Calculated properties

Task: estimate the r²SCAN with HSE06 band edges result for the GaP(100)/Dy interface (remark: this method failed a lab check: a barrier's change between two contacts on one III–V crystal; this method failed a lab check: a barrier's change between two nitrides or other such compounds on Si or Ge; 4f levels left out).
Answer: Ec − EF at the interface 1.04 eV and EF − Ev at the interface 1.19 eV

Q: What does r²SCAN+rVV10 give for cubic InSb(110) grown on tetragonal Ba2CaWO6(112)?
A: The ideal work of separation (W_sep) is 0.671 J/m^2, the shortest nearest-neighbor distance across the interface is 2.04 Å and the dipole-induced potential shift at the interface is 1.29 eV.

Q: What does r²SCAN+rVV10 give for orthorhombic YSi(111) grown on hexagonal AlN(10-10)?
A: The shortest nearest-neighbor distance across the interface is 1.91 Å and the dipole-induced potential shift at the interface is -0.122 eV.

Task: estimate the r²SCAN with HSE06 band edges result for the SiGe(110)/Ca interface.
Answer: Ec − EF at the interface 0.618 eV and EF − Ev at the interface 0.417 eV

Task: estimate the r²SCAN+rVV10 result for trigonal Li2ZrF6(10-10) grown on tetragonal CaMoO4(101).
Answer: ideal work of separation (W_sep) 0.761 J/m^2, shortest nearest-neighbor distance across the interface 1.94 Å and dipole-induced potential shift at the interface -0.159 eV

Q: What does HSE06 with spin–orbit coupling give for the InxGa1−xP (x = 0.1875)/ZnS1−xSex (x = 0.75) heterojunction grown on In0.125Ga0.875P(110) (remark: this method failed a lab check: barrier for electrons)?
A: The electron barrier from In0.1875Ga0.8125P into ZnS0.25Se0.75 is -0.118 eV.

Q: What does HSE06 with spin–orbit coupling give for the In0.1875Ga0.8125As0.625Sb0.375/In0.0625Al0.5625Ga0.375As0.4375Sb0.5625 heterojunction grown on InP(001)?
A: The electron barrier from In0.1875Ga0.8125As0.625Sb0.375 into In0.0625Al0.5625Ga0.375As0.4375Sb0.5625 is 0.711 eV, the hole barrier from In0.1875Ga0.8125As0.625Sb0.375 into In0.0625Al0.5625Ga0.375As0.4375Sb0.5625 is 0.132 eV, the calculated Eg(In0.1875Ga0.8125As0.625Sb0.375) is 0.552 eV and the calculated Eg(In0.0625Al0.5625Ga0.375As0.4375Sb0.5625) is 1.40 eV.

Q: What does r²SCAN+rVV10 give for rhombohedral CaSnO3(0001) grown on hexagonal GaS(0001)?
A: The ideal work of separation (W_sep) is 0.299 J/m^2, the shortest nearest-neighbor distance across the interface is 2.97 Å and the dipole-induced potential shift at the interface is -0.269 eV.

Q: What does r²SCAN+rVV10 give for tetragonal Sr4As2O(001) grown on cubic GaAs(100)?
A: The ideal work of separation (W_sep) is 1.03 J/m^2, the shortest nearest-neighbor distance across the interface is 2.43 Å and the dipole-induced potential shift at the interface is -1.61 eV.

Q: What does r²SCAN+rVV10 with HSE06 band edges give for the cubic YN(100)/monoclinic HfO2(10-1) heterojunction?
A: The hole barrier from YN into HfO2 is 2.49 eV and the electron barrier from HfO2 into YN is -2.11 eV.

Task: estimate the r²SCAN+rVV10 result for tetragonal Ba2Nb5O9(001) grown on cubic BaSnO3(100).
Answer: shortest nearest-neighbor distance across the interface 2.14 Å and dipole-induced potential shift at the interface -1.07 eV

Q: What does r²SCAN+rVV10 with HSE06 band edges give for F-43m InSb(111)A on Fm-3m HfO2(111)?
A: The hole barrier from InSb into HfO2 is 4.19 eV and the electron barrier from HfO2 into InSb is -1.16 eV.

Task: estimate the r²SCAN+rVV10 with HSE06 band edges result for a tetragonal TiAl(101)/rhombohedral CaSnO3(0001) stack (remark: this method failed a lab check: a barrier's change between two metals on one substrate).
Answer: Ec − EF at the interface -0.402 eV and EF − Ev at the interface 5.21 eV

Q: What does r²SCAN+rVV10 give for rhombohedral Ti5Al2C3(0001) grown on cubic SrO(100) (remark: this method failed a lab check: work of separation)?
A: The ideal work of separation (W_sep) is 0.823 J/m^2.

Task: estimate the r²SCAN+rVV10 result for Fd-3m Bi2Ru2O7(111) on Fddd TiSi2(001).
Answer: ideal work of separation (W_sep) 2.80 J/m^2, shortest nearest-neighbor distance across the interface 1.70 Å and ΔΦ (Bi2Ru2O7 relative to TiSi2) 1.58 eV

Q: What does r2SCAN give for Bi in Cu?
A: The stacking-fault energy slope is -8.45 mJ/m² per at.%, the γ_SFE (pure host metal) is 51.1 mJ/m² and the change in crystal volume due to one solute atom is 16.3 Å³.